Computed values

Formula & Symmetry & System & Method & Remark & Result \\
\hline
hydroxylated monoclinic HfO2(-111), with 2.3 terminal OH and 2.3 bridging OH per nm² & - & those unreacted O-H bonds that were held in place (4 per cell) around the step OH* + CF3COOH → O2CCF3* + H2O, 1.3 nm² cell & finite-field PBEsol & not checked against measurements; each bond is taken as a local mode & summed infrared intensity of their stretches (before the step, field normal to the surface) 104 km/mol \\
TaN & P$\bar{6}$m2, hexagonal & Ge atom occupying a Ta lattice site & r2SCAN & not checked against measurements & solution energy (against bulk Ge and bulk Ta) 4.92 eV \\
gaseous MeSO3H & - & name: methanesulfonic acid & binary-encounter-Bethe (BEB) theory on G0W0 levels//ωB97X-D3(BJ) & not checked against measurements & electron-impact ionization rate coefficient (Maxwellian electrons, kT = 2 eV) 8.2e-17 m³/s; electron-impact ionization rate coefficient (Maxwellian electrons, kT = 3 eV) 9.7e-16 m³/s; electron-impact ionization rate coefficient (Maxwellian electrons, kT = 5 eV) 8.5e-15 m³/s; electron-impact ionization rate coefficient (Maxwellian electrons, kT = 10 eV) 5.5e-14 m³/s \\
amorphous SiO2 with 2.1 OSiMe3 and 2.1 OH per nm² & - & surface Si atom (bonded to O and 2 C, and to O of the adsorbate; 1.2 Å below the adsorbate-free surface's top heavy atom) beside reacted CF3COOH (turned into C3H4F3O2 (with CH3 from the slab, on Si)), coverage 0.69 per nm² & r²SCAN on r²SCAN+rVV10 geometries & one small patch, and a learned potential made the glass; the surface is metastable, as it has a lower form; other products may be lower & Bader charge of Si (ground state) 3.01 e; Bader charge of Si (with the core hole, counting its charge) 2.57 e \\
short-circuit capacitor model of (001) Hf$_{0.5}$Zr$_{0.5}$O$_2$ in the monoclinic P21/c structure, contacted on both sides by TaN(111) with Ta termination & - & 8 cation planes thick, ordered alloy, clamped to the polar phase's lattice, twofold axis a along the polar phase's long axis, rock-salt TaN strained to fit the film, abrupt single-domain model, at the narrower of its two interfaces & r²SCAN+rVV10 & not checked against measurements; the film reconstructed here & areal density of contacts from the film's O to the electrode's Ta 18.9 per nm²; shortest length of contacts from the film's O to the electrode's Ta 2.06 Å; mean length of contacts from the film's O to the electrode's Ta 2.21 Å; areal density of contacts from the film's Hf to the electrode's Ta 15.1 per nm²; shortest length of contacts from the film's Hf to the electrode's Ta 2.80 Å; mean length of contacts from the film's Hf to the electrode's Ta 3.28 Å \\
Pt(MeCp)Me3 adsorbed on bare β-Si3N4(0001) & - & coverage 0.67 per nm², reacted: split into PtC9H15 (on N and Si) and H (on N), 3 Pt-C and 1 C-H bonds opened & rev-vdW-DF2//r²SCAN+rVV10 & not checked against measurements; the surface is metastable, as it has a lower form; other products may be lower & reactive adsorption energy from the gas (negative if exothermic) -6.81 eV \\
aqueous Si–O bond cleavage by H2O, assisted by H$_3$PO$_4$, in the low-k organosilicate model cluster Si(CH$_3$)$_2$(OH)-OH & - & 3 extra explicit H2O, [etchant] = 1 M, direct route, no adduct & ωB97M-V/SMD//B3LYP-D4 & this method missed its lab check & gas-phase electronic part of the Gibbs energy barrier at 25 °C 7.8 kJ/mol; continuum solvation part of the Gibbs energy barrier at 25 °C 16.2 kJ/mol; zero-point part of the Gibbs energy barrier at 25 °C 8.5 kJ/mol; thermal enthalpy part of the Gibbs energy barrier at 25 °C 1.0 kJ/mol; entropic (-TΔS) part of the Gibbs energy barrier at 25 °C 49.9 kJ/mol \\
the aqueous equilibrium [Au(SO4)(H2O)]⁻ + SO4²⁻ ⇌ [Au(SO4)2]³⁻ + H2O & - & ligand, in any protonation state: sulfate & ωB97M-V/SMD//B3LYP-D4 with no outer waters & this method missed its lab check; the method's mean absolute error on like measurements is 9.3 log units & log10 of the binding constant at 25 °C 5.5; standard Gibbs energy of reaction at 25 °C -31.1 kJ/mol \\